FeTi3S6 (P-31c) by DFT (r2SCAN) → mean Bader charge (Fe) 1.17 e, mean Bader charge (Ti) 1.74 e, mean Bader charge (S) -1.06 e